DFT results

* (111) surface of TiN with a full NH overlayer where the next nitrogen layer would lie, O atom (in C4H10AlO; bonded to C and Al; accepting an H bond from N) of the adsorbed product of the step N-H* + AlMe2(OiPr) → N-AlMe(OiPr)* + CH4, areal coverage of 1.08 per square nanometer: RPBE ΔSCF on r2SCAN+rVV10 geometries (remark: not checked against measurements; an idealized termination; the product may have lower forms; the hole is probably overscreened in this small cell) core-level O 1s binding-energy shift (relative to O bonded to C and Al in gaseous AlMe2(OiPr), after adding the adsorbate-free surface's work function) -2.82 eV
* bare Ta(110), ordered monolayer of the sulfonic acid C6H6O3S (R-SO3H → RSO3* + ½ H2, R = phenyl), 5.21 molecules per nm², 2 per cell: r2SCAN+rVV10 on rev-vdW-DF2 geometries (remark: this kind of calculation missed its lab check; such changes were mostly too negative; a packing with broken molecules is lower, so the layer may not last) ΔWF upon coating -3.11 eV
* rhombohedral AlLaO3, hydrogen-nitrogen pair (H(i)–N(O)), charge 0, atom: Al with 5 O at 1.88 to 1.93 Å and 1 N at 1.96 Å, 2.0 Å from the defect: HSE06 ΔSCF on r2SCAN geometries (remark: such values missed their lab check, which had only other elements) Al 2p core-level shift relative to the perfect crystal -0.20 eV
* Si2Cl6 on hydroxylated β-Ga2O3(010) with 5.8 μ1-OH and 5.8 bridging OH per nm², coverage 0.73 per nm², reacted: split into Si2Cl5 (on O) and Cl (on Ga), 1 Si-Cl bond opened: RPBE-D3//r2SCAN+rVV10 (remark: not checked against measurements; other products may be lower) ΔE_ads, reactive, from the gas phase (exothermic < 0) -1.48 eV
* reaction Co(CH2CHCH2)(CO)3(g) + Si2Cl6(g) + 2 H2(g) → CoSi2(s) + 3/2 C2H2(g) + 3 CO(g) + 6 HCl(g): r2SCAN+rVV10//rev-vdW-DF2 (remark: this method missed its lab check, putting depositions too far uphill) ΔE_rxn (electronic) 9.44 eV, reaction free energy at 200 °C with each gas at 1 bar 4.47 eV, reaction free energy at 300 °C with each gas at 1 bar 3.54 eV, reaction free energy at 400 °C with each gas at 1 bar 2.62 eV
* α-Al2O3 (space group R-3c, no. 167), aluminum-site lithium (Li(Al)), M_tot = 0 μ_B at q = 0, M_tot = 1 μ_B at q = -1: HISS (remark: such values missed their lab check) E(q = -1, R_eq of q = 0) − E(q = -1, R_eq of q = -1) 5.94 eV
* α-quartz SiO2 (space group P3221), Hf on Si's site next to interstitial F, net spin 1 μB at charge 0 and 0 μB at charge -1, in a metastable form at charge -1: hybrid DFT (HSE06) (remark: such values missed their lab check) E(q = 0, R_eq of q = -1) − E(q = 0, R_eq of q = 0) 1.42 eV, Huang-Rhys parameter for charge state 0, from the relaxed geometry of charge state -1 39, ħω_eff, charge state q = 0, along the 0/-1 configuration coordinate 30 meV, E(q = -1, R_eq of q = 0) − E(q = -1, R_eq of q = -1) 2.02 eV, Huang-Rhys parameter for charge state -1, from the relaxed geometry of charge state 0 59, ħω_eff, charge state q = -1, along the 0/-1 configuration coordinate 30 meV
* reaction Ru(cymene)(chd)* → Ru(cymene)* + chd* on Ru(10-15), chd: 1,3-cyclohexadiene, cymene: p-cymene: optB88-vdW//rev-vdW-DF2 (remark: the same calculation in rev-vdW-DF2 missed its lab check; an adsorbate's ring lies on the surface, and has nearly left its metal) E_TS − E_IS, with the adsorbed reactant as initial state 0.39 eV
* Si_Hf with added H near the a-HfO2/a-InGaZnO4 interface, in the amorphous HfO2, 2.6 Å away from interface 1: HISS (remark: one site in one model; includes a wider rearrangement of the stack; involves a charge at which the stack's own anions bond to each other; its depth differs with its charge; the same calculation in HSE06 missed its lab check) (+3/+1) charge transition level above the VBM of amorphous InGaZnO4 2.21 eV
* 4H-SiC (space group P63mc), interstitial Ag, 4H polytype, charge 0, spin 1/2, about Cs symmetry: hybrid DFT (HSE06) (remark: this charge is never the stable one) total net spin on silver atoms 0.02 electrons, total net spin on carbon atoms 0.40 electrons, total net spin on silicon atoms 0.59 electrons
* otherwise clean Al0.5Ga0.5N(10-10), reaction CH3* + H* → CH4(g) (recombinative desorption) at two bonded surface atoms (Ga-CH3 and N-H), 1.27 nm² cell: RPBE//r2SCAN+rVV10 (remark: r2SCAN+rVV10 missed its lab check on barriers; one random arrangement of the alloy) E_a 2.34 eV, reverse barrier from the adsorbed products 1.13 eV
* hexagonal La2O3 (space group P-3m1, no. 164), zirconium-fluorine pair (Zr(La)–F(O)), charge -1, spin 1/2, on the O site with 6 La at a mean 2.73 Å, about C1 symmetry, nucleus: La with 7 O at 2.31 to 2.74 Å, 3.85 Å from the atom with the most spin: hybrid DFT (HSE06) (remark: the cell is far too small for this state; the isotropic part lacks core polarization) isotropic hyperfine constant a_iso of ¹³⁹La 22.8 MHz, axial component T of the ¹³⁹La A-tensor (A∥ = a_iso + 2T) -0.38 MHz